Simulation summary

formula, space group, case, method, remark, result
GaN, P63mc, "Cd on Ga's site at the inversion domain boundary of the type IDB* on (10-10), charge -1", PBEsol on r2SCAN geometries, not checked against measurements, "segregation energy (on the site nearest the fault plane, negative if bound) -0.059 eV"
Ru, P63/mmc, Be on Ru's site at the I2 stacking fault on (0001), DFT (r2SCAN), not checked against measurements, "segregation energy (on the site nearest the fault plane, negative if bound) -0.215 eV"
S_Ni in the outermost plane of δ-Ni₂Si(100) (Ni termination), -, "b < a < c setting, S relaxes off-site", r2SCAN+rVV10 on rescaled rev-vdW-DF2 geometries, "the same calculation in rev-vdW-DF2 missed its lab check on pure metals; run without spin, though it may be magnetic; metastable, as the impurity lies lower away from the site", "segregation energy (from the like site 4.4 Å deep, negative if this site is favored) -4.13 eV"
CSi, P6₃mc, "hafnium substituting for silicon at a double Shockley-type stacking fault on (0001), (6,2) in Zhdanov notation,, 4H polytype, Zhdanov symbol read towards the Si-terminated face, charge state q = 0", r2SCAN (VASP), not checked against measurements, "segregation energy (on the site nearest the fault plane, negative if bound, from the bulk's cubic site) 0.201 eV; segregation energy (on the lowest site near the fault, negative if bound, from the bulk's cubic site) 0.194 eV"
Co/Si-terminated CoSi(100) with one Co atom 3.0 Å below the surface replaced by Sn, -, -, rev-vdW-DF2, "this method missed its lab check on pure metals; metastable, as a structure with a displaced host atom lies over 1 eV lower", "segregation energy (from the like site 4.3 Å deep, negative if this site is favored) -0.80 eV"